Computed values

Within r2SCAN+rVV10, the ligand transfer Cl* + Al(CH3)3 → CH3* + AlCl(CH3)2, which hands CH3 to a top Hf atom (originally bonded to 4 O and 3 Cl) on Cl-covered monoclinic HfO2(-111), 9.2 Cl atoms/nm² (1.31 nm² surface cell) (remark: not checked against measurements; includes the strain of a crowded layer) is found to have a pre-reaction adsorption energy, negative for a bound state of -0.60 eV.

Within RPBE//r2SCAN+rVV10, the etch step (*Si)(*SiH)2SiH + HCl(g) → (*Si)(*SiH)2SiCl + H2(g) (HCl replacing H) on Si(110) with a single hydrogen atom chemisorbed on each first-layer silicon atom (1.25 nm² surface cell) (remark: not checked against measurements) is found to have a pre-reaction adsorption energy (negative = favorable) of 0.03 eV, a ΔE_rxn with reactants and products at infinite separation of -0.54 eV and a reaction energy before product desorption (relative to isolated reactants) of 0.44 eV.

Within r2SCAN+rVV10, the ligand transfer F* + Si(CH3)4 → CH3* + SiF(CH3)3, which hands CH3 to a top Sc atom (originally bonded to 5 F) on ScF3(100) at its fivefold site (1.62 nm² surface cell) (remark: not checked against measurements) is found to have a pre-reaction adsorption energy, negative for a bound state of -0.85 eV, a ΔE from separated reactants to adsorbed products, prior to desorption of 0.09 eV and a reaction energy from the separated reactants to the separated products, in the surface's lowest form found of 1.17 eV.

The reaction SiH2Cl2(g) + H* → SiH2Cl* + HCl(g) (exchange with a surface group; the two bonds swap partners) at a surface C atom at a step's edge on hydrogen-terminated 4H-SiC (0001) with bilayer-height steps (2.62 nm² surface cell) was studied in ωB97M-V//r2SCAN+rVV10 (remark: not checked against measurements), where its adsorption energy prior to reaction, negative for binding equals -0.38 eV, its energy of the separated products relative to the separated reactants equals 1.08 eV, its energy of the adsorbed products relative to the separated reactants, before desorption equals 0.89 eV and its E_des (product) equals 0.18 eV.

Within RPBE//r2SCAN+rVV10, the reaction O-SiMe2(NMe2)* + H → O-SiMe2(NMeCH2)* + H2 (hydrogen abstraction by a radical; following O-H* + SiMe2(NMe2)2 → O-SiMe2(NMe2)* + HNMe2; the grafted Si is bonded to one O of the surface) on SiO2(101) surface (α-cristobalite) bearing 4.9 OH/nm² as single silanols (1.63 nm² surface cell) (remark: not checked against measurements) is found to have an adsorption energy prior to reaction, negative for binding of 0.08 eV, an energy of the separated products relative to the separated reactants of -0.51 eV, an energy of the adsorbed products relative to the separated reactants, before desorption of -0.51 eV and an E_des (product) of 0.00 eV.

Within r2SCAN+rVV10, the reaction SiHCl3(g) → SiHCl2* + Cl* (dissociative adsorption; SiHCl2 goes to the P atom and Cl to the Si atom) at the two atoms of one dimer (bare Si and bare P) on otherwise H-covered Si(001)-2×1 (2.36 nm² cell) (remark: not checked against measurements) is found to have an adsorption energy prior to reaction, negative for binding of -0.36 eV and a reaction energy relative to the separated reactants of -0.71 eV.

Within r2SCAN+rVV10, the ligand transfer O* + COCl2 → O-COCl* + Cl*, which hands Cl to a top Ga atom (originally bonded to 3 O) on pristine β-Ga2O3(010) (1.37 nm² surface cell) (remark: not checked against measurements; the surface is metastable, as it has a lower form) is found to have a pre-reaction adsorption energy, negative for a bound state of -1.02 eV, a reaction energy from the separated reactants to the product of -3.01 eV and a minimum ΔE_rxn over the sites sampled (separated reactants → product) of -3.81 eV.

Within ωB97M-V//r2SCAN+rVV10 with a CCSD(T) cluster correction, the reaction Ge2H6(g) + H* → GeH3* + GeH4(g) (exchange with a surface group; the molecule's Ge atom gives one of its own H atoms to the leaving group, and takes the surface's) at a surface Ge atom on H/Ge(110) (1.36 nm² surface cell) (remark: not checked against measurements) is found to have an adsorption energy prior to reaction, negative for binding of -0.31 eV, an energy of the separated products relative to the separated reactants of -0.27 eV, an energy of the adsorbed products relative to the separated reactants, before desorption of -0.45 eV and an E_des (product) of 0.18 eV.

The etch step (*GeF)(*Si)2SiF + HF(g) → (*Si)2SiF2 + *GeHF (HF breaking the Si-Ge dimer bond) on F/Si0.5Ge0.5(100)-(2×1) at a coverage of one F on each dimer atom (scission of the 2.47 Å bond at the Si center initially coordinated by one F (1.60 Å), two Si (2.35, 2.36 Å) and one Ge (2.47 Å), 1.22 nm² cell) was studied in RPBE//r2SCAN+rVV10 (remark: not checked against measurements; one random arrangement of the alloy), where its pre-reaction adsorption energy (negative = favorable) equals -0.08 eV and its reaction energy from separated reactants to product equals -0.97 eV.

The ligand transfer F* + Al(CH3)3 → CH3* + AlF(CH3)2, which hands CH3 to the added Hf atom (originally bonded to 6 F) on HfF4(100) surface with one added formula unit of HfF4 (1.52 nm² surface cell) was studied in rev-vdW-DF2//r2SCAN+rVV10 (remark: not checked against measurements), where its pre-reaction adsorption energy, negative for a bound state equals -1.18 eV, its ΔE (separated reactants → separated products) equals 0.21 eV, its ΔE from separated reactants to adsorbed products, prior to desorption equals -1.58 eV and its reaction energy of the product desorption step equals 1.79 eV.

Within RPBE//r2SCAN+rVV10, the etch step *Ga + *OH + HCl(g) → *Ga-Cl + H2O(g) (HCl turning OH into H2O, with its Cl going to Ga) on amorphous InGaZnO4 with 6.9 OH per nm² (1.16 nm² cell) (remark: not checked against measurements; one patch of a glass that a learned potential made; the surface is metastable, as it has a lower form) is found to have a pre-reaction adsorption energy, negative for a bound state of -0.04 eV, a ΔE (separated reactants → separated products) of -0.83 eV, a ΔE from separated reactants to adsorbed products, prior to desorption of -0.84 eV and a reaction energy of the product desorption step of 0.01 eV.

Within rev-vdW-DF2//r2SCAN+rVV10, the ligand transfer F* + Al(CH3)3 → CH3* + AlF(CH3)2, which hands CH3 to a top Al atom (originally bonded to 6 F) on α-AlF3(01-12) at its sixfold-coordinated site (1.92 nm² surface cell) (remark: not checked against measurements) is found to have a pre-reaction adsorption energy, negative for a bound state of -1.62 eV, a ΔE (separated reactants → separated products) of -0.09 eV, a ΔE from separated reactants to adsorbed products, prior to desorption of -1.79 eV and a reaction energy of the product desorption step of 1.69 eV.

Within rev-vdW-DF2//r2SCAN+rVV10, the reaction H2(g) + Cl* → H* + HCl(g) (exchange with a surface group; the two bonds swap partners) at a surface Si atom on Cl-covered Si0.75Ge0.25(001)-(2×1) under −1.0% epitaxial strain, commensurate with Si (2.36 nm² surface cell) (remark: not checked against measurements; one random arrangement of the alloy) is found to have an adsorption energy prior to reaction, negative for binding of -0.04 eV, an energy of the separated products relative to the separated reactants of 0.76 eV, an energy of the adsorbed products relative to the separated reactants, before desorption of 0.58 eV and an E_des (product) of 0.18 eV.

The reaction N-H* + SiMe(NMe2)3 → N-SiMe(NMe2)2* + HNMe2 (first ligand exchange) on β-Si3N4(0001) with mixed NH2 (6.0 per nm²) and NH (6.0 per nm²) termination (1.50 nm² surface cell) was studied in ωB97M-V//r2SCAN+rVV10 (remark: not checked against measurements), where its adsorption energy prior to reaction, negative for binding equals -0.70 eV, its energy of the separated products relative to the separated reactants equals -0.44 eV, its energy of the adsorbed products relative to the separated reactants, before desorption equals -0.81 eV and its E_des (product) equals 0.37 eV.

The reaction OH* + MeSO3H → O3SMe* + H2O (surface group's replacement) on hydroxylated rutile SnO2 (110) surface with terminal and bridging OH densities of 4.7 and 4.7 nm⁻² respectively (1.29 nm² surface cell) was studied in rev-vdW-DF2//r2SCAN+rVV10 (remark: not checked against measurements; sensitive to the slab's thickness), where its adsorption energy prior to reaction, negative for binding equals -0.76 eV, its energy of the separated products relative to the separated reactants equals -0.49 eV, its reaction energy from separated reactants to separated products, best site found equals -0.59 eV, its energy of the adsorbed products relative to the separated reactants, before desorption equals -1.05 eV and its E_des (product) equals 0.57 eV.

The reaction Si2H6(g) → Si2H5* + H* (dissociative adsorption) at the two atoms of one dimer (bare Si and bare Si) on clean Si0.25Ge0.75(001)-(2×1) surface (2.51 nm² surface cell) was studied in rev-vdW-DF2//r2SCAN+rVV10 (remark: not checked against measurements; one random arrangement of the alloy), where its adsorption energy prior to reaction, negative for binding equals -0.43 eV and its reaction energy relative to the separated reactants equals -2.17 eV.